freestanding Hf₀.₅Zr₀.₅O₂ membrane with (101) faces and 6 cation layers, derived from the tetragonal P42/nmc polymorph, 3.6 × 3.6 × 5.2 Å indexing cell, Hf and Zr planes alternating, bare, 1 Hf replaced by Ca with 1 O vacancy per 45 Å², dopants in the central layers by r²SCAN+rVV10 (remark: not checked against measurements; the doped film is only metastable; includes a rearrangement of a face) -> solution energy per Ca, taking up rock-salt CaO and giving off monoclinic HfO₂ -0.012 eV per Ca, abs. change in face-to-face E_vac offset (doped vs. undoped) 0.31 eV
free-standing α-Al₂O₃(0001) thin film (corundum, R3̄c, 7 cation layers), hkl referred to a 4.8×4.8×13.0 Å cell, p(2×2) surface cell, clean surfaces, 2 Ca substituting Al and 1 O vacancy per 78 Å², dopants in cation layer 2 by LDA on r²SCAN+rVV10 geometries (remark: not checked against measurements) -> solution energy (taking up rock-salt CaO and giving off corundum) 1.564 eV per Ca, vacuum-level offset of the doped film minus that of the undoped film (dopant-side face relative to the opposite face) -0.26 eV